DFT results

We ran PBEsol on t-phase ZrO2 (space group P42/nmc) with 6.25 cation% Lu and 6.25 cation% Ta (stress-free, one quasi-random Zr28Lu2Ta2O64 cell) (remark: not checked against measurements) and found that its theoretical bandgap (counting any defect levels) is 3.7 eV.
We ran r²SCAN+rVV10 on perovskite SrTiO3:Zr (1 Zr_Ti per 4 f.u.) ((110) film at -2% biaxial strain, space group P1) (remark: not checked against measurements; for one orientation of the dopants) and found that its theoretical bandgap is 2.8 eV.
When polar orthorhombic (Pca21) HfO2 with In on 18.8% of the cation sites and compensating vacancies on 4.69% of the O sites (stress-free, one quasi-random Hf26In6O61 cell) is calculated with HSE06 (remark: not checked against measurements; the polar phase is strongly distorted), the theoretical bandgap (counting any defect levels) is 4.5 eV.
We ran HSE06 on r²SCAN+rVV10 geometries on the 180° domain wall on (110) in tetragonal BaTiO3 (at -2.5% biaxial strain across the polar axis) (remark: not checked against measurements) and found that its theoretical bandgap (of a single domain, on the supercell's k-mesh) is 3.5 eV, its theoretical bandgap (with the walls, on the supercell's k-mesh) is 3.4 eV, its valence band edge relative to the single-domain value is 0.00 eV and its conduction band edge energy referenced to the single-domain conduction band edge is -0.02 eV.
When polar orthorhombic (Pca21) Hf0.5Zr0.5O2 with Gd on 3.12% of the cation sites, Ga on 3.12% of the cation sites and compensating vacancies on 1.56% of the O sites (stress-free, one quasi-random Hf15Zr15GdGaO63 cell, uniform polarization reversal with the polar and spacer layers swapping roles) is calculated with HSE06 on r²SCAN+rVV10 geometries (remark: 4f levels left out), the theoretical bandgap (at the transition state) is 5.3 eV.
When polar orthorhombic (Pca21) ZrO2 with Mg on 3.12% of the cation sites and compensating vacancies on 1.56% of the O sites ((001) film at -1% biaxial strain, one quasi-random Zr31MgO63 cell) is calculated with HSE06 on r²SCAN+rVV10 geometries (remark: not checked against measurements), the theoretical bandgap (counting any defect levels) is 5.2 eV.
When HfO2 (Pca2₁) doped with Si at 6.25% of the cation sublattice ((001) film at -1% biaxial strain, one quasi-random Hf30Si2O64 cell, uniform polarization reversal with the polar and spacer layers swapping roles) is calculated with HSE06 on r²SCAN+rVV10 geometries, the theoretical bandgap (at the transition state) is 6.3 eV.
When layered hexagonal (held flat) Al0.75Sc0.25N with La on 16.7% of the cation sites (clamped to the wurtzite phase's (0001) plane at +1% biaxial strain, one quasi-random Al28Sc12La8N48 cell) is calculated with HSE06 on r²SCAN+rVV10 geometries (remark: this method missed its lab check), the theoretical bandgap (counting any defect levels) is 2.4 eV.
When zinc and hafnium co-doped AlN, rocksalt phase, at 12.5% and 12.5% of the cation sites, respectively (stress-free, one quasi-random Al36Zn6Hf6N48 cell) is calculated with r²SCAN+rVV10 (remark: the same calculation in HSE06 missed its lab check), the theoretical bandgap (counting any defect levels) is 2.1 eV.
We ran HSE06 on r²SCAN+rVV10 geometries on an antiparallel-stacked HfS2 bilayer in the AbC AcB configuration (under a vertical pressure of 4 GPa, sites lettered from the bottom, anions in capitals) (remark: not checked against measurements) and found that its theoretical bandgap is 2.0 eV.
When 3L MoS2 (AbA/BcB/AbA) (sites lettered from the bottom, anions in capitals) is calculated with rev-vdW-DF2 with spin-orbit coupling (remark: not checked against measurements), the theoretical bandgap is 1.0 eV.
When monoclinic ZrO2 (P21/c) alloyed with Gd and Nb at 6.25% and 6.25% of the metal sites, respectively (stress-free, one quasi-random Zr28Gd2Nb2O64 cell) is calculated with PBEsol (remark: not checked against measurements; 4f levels left out), the theoretical bandgap (counting any defect levels) is 3.1 eV.
When polar orthorhombic (Pca21) HfO2 with Al on 6.25% of the cation sites and compensating vacancies on 1.56% of the O sites ((111) film at -2% biaxial strain, one quasi-random Hf30Al2O63 cell, uniform polarization reversal with the polar and spacer layers swapping roles) is calculated with HSE06 on r²SCAN+rVV10 geometries (remark: the polar phase is strongly distorted; the band's highest image may be no saddle), the theoretical bandgap (at the transition state) is 5.6 eV.
We ran HSE06 on r²SCAN+rVV10 geometries on sphalerite-type GaN with Zn and Zr occupying 16.7% and 16.7% of the cation sublattice, respectively (stress-free, one quasi-random Ga32Zn8Zr8N48 cell) (remark: this method missed its lab check) and found that its theoretical bandgap (counting any defect levels) is 2.9 eV.
We ran HSE06 on r²SCAN+rVV10 geometries on polar orthorhombic (Pca21) ZrO2 with Sr on 3.12% of the cation sites and compensating vacancies on 1.56% of the O sites ((111) film at +2% biaxial strain, one quasi-random Zr31SrO63 cell) (remark: not checked against measurements) and found that its theoretical bandgap (counting any defect levels) is 5.1 eV.
When orthorhombic WO2 (Pnma) is calculated with optB88-vdW//rev-vdW-DF2 (remark: on a k-mesh that can miss the band edges), the theoretical bandgap is 0.6 eV.
We ran PBEsol on barium-doped ZrO2, antipolar orthorhombic phase (Pbca), 3.12% of cation sites doped, 1.56% of oxygen sites vacant as compensation (clamped to the polar phase's (001) plane at -1% biaxial strain, in its own lowest orientation, one quasi-random Zr31BaO63 cell) (remark: not checked against measurements) and found that its theoretical bandgap (counting any defect levels) is 3.7 eV.
When Mg-Si co-doped wurtzite AlN with 12.5% Mg and 12.5% Si on the cation sites (stress-free, one quasi-random Al36Mg6Si6N48 cell, lowest unconstrained path found for polarization reversal in 48 formula units) is calculated with HSE06 on r²SCAN+rVV10 geometries, the theoretical bandgap (at the transition state) is 4.2 eV.
When LaGaO3 (perovskite) (stress-free, space group Pnma) is calculated with HSE06 on r²SCAN+rVV10 geometries (remark: not checked against measurements), the theoretical bandgap is 5.5 eV.
We ran HSE06 on r²SCAN+rVV10 geometries on polar orthorhombic (Pca21) ZrO2 with Dy on 6.25% of the cation sites and compensating vacancies on 1.56% of the O sites (stress-free, one quasi-random Zr30Dy2O63 cell, uniform polarization reversal with oxygen crossing the cation planes, through Pbcm) (remark: 4f levels left out) and found that its theoretical bandgap (at the transition state) is 4.6 eV.
When non-polar orthorhombic (Pbcn) ZrO2 with Sc on 6.25% of the cation sites and Ta on 6.25% of the cation sites (stress-free, one quasi-random Zr28Sc2Ta2O64 cell) is calculated with PBEsol (remark: not checked against measurements), the theoretical bandgap (counting any defect levels) is 4.2 eV.
We ran HSE06 on r²SCAN+rVV10 geometries on polar orthorhombic (Pca21) Hf0.5Zr0.5O2 with B on 6.25% of the cation sites and compensating vacancies on 1.56% of the O sites (stress-free, one quasi-random Hf15Zr15B2O63 cell, uniform polarization reversal with oxygen crossing the cation planes, through Pbcm) and found that its theoretical bandgap (at the transition state) is 4.8 eV.
We ran r²SCAN+rVV10 on zinc blende GaN doped with 25% Yb on the cation sites (stress-free, one quasi-random Ga36Yb12N48 cell) (remark: the same calculation in HSE06 missed its lab check; 4f levels left out) and found that its theoretical bandgap (counting any defect levels) is 2.3 eV.
We ran r²SCAN on monoclinic Hf0.5Zr0.5O2 of space group P21/c doped with Ta at a 3.12% cation-site fraction and N at a 1.56% anion-site fraction (stress-free, one quasi-random Zr16Hf15TaO63N cell) (remark: not checked against measurements) and found that its theoretical bandgap (counting any defect levels) is 4.0 eV.
When HfO2 (Pca2₁) doped with Ti at 6.25% of the cation sublattice ((001) film at -3% biaxial strain, one quasi-random Hf30Ti2O64 cell, lowest unconstrained path found for polarization reversal in 32 formula units) is calculated with HSE06 on r²SCAN+rVV10 geometries, the theoretical bandgap (at the transition state) is 4.8 eV.
When Al0.67Sc0.33N (wurtzite), B content 8.33% of cation sites ((0001) film at -3% biaxial strain, one quasi-random Al28Sc16B4N48 cell, uniform polarization reversal through the layered hexagonal structure) is calculated with HSE06 on r²SCAN+rVV10 geometries, the theoretical bandgap (at the transition state) is 3.0 eV.
We ran HSE06 on r²SCAN+rVV10 geometries on GaN (wurtzite), Y content 16.7% of cation sites ((0001) film at -2% biaxial strain, one quasi-random Ga40Y8N48 cell) (remark: this method missed its lab check) and found that its theoretical bandgap (counting any defect levels) is 3.3 eV.
We ran r²SCAN+rVV10 on polar orthorhombic (Pca21) Hf0.5Zr0.5O2 with Zn on 3.12% of the cation sites and compensating vacancies on 1.56% of the O sites ((111) film at -2% biaxial strain, one quasi-random Zr16Hf15ZnO63 cell) (remark: not checked against measurements) and found that its theoretical bandgap (counting any defect levels) is 4.0 eV.
When a 5-layer stack of WSe2 in AbA BaB AcA CaC AcA stacking (sites lettered from the bottom, anions in capitals) is calculated with rev-vdW-DF2 (remark: not checked against measurements), the theoretical bandgap is 1.0 eV.
When a coherent rutile TiO2/SnO2 multilayer with periodic (100) stacking (5 and 1 cation planes in turn, stress-free, space group P2/m) is calculated with DD-PBE0 on r²SCAN+rVV10 geometries (remark: not checked against measurements; the rutile cell can't hold a distortion that may lower it), the theoretical bandgap is 3.1 eV.
We ran HSE06 on r²SCAN+rVV10 geometries on Y/F co-doped o-Hf0.5Zr0.5O2 (nonpolar Pbcn, Y on 6.25% of cation sites, F on 3.12% of anion sites) (stress-free, one quasi-random Hf15Zr15Y2O62F2 cell) (remark: not checked against measurements) and found that its theoretical bandgap (counting any defect levels) is 6.2 eV.
We ran HSE06 on r²SCAN+rVV10 geometries on monoclinic Hf0.5Zr0.5O2 (P21/c) alloyed with Ga and Ta at 3.12% and 3.12% of the metal sites, respectively (stress-free, one quasi-random Hf15Zr15GaTaO64 cell) (remark: not checked against measurements) and found that its theoretical bandgap (counting any defect levels) is 5.2 eV.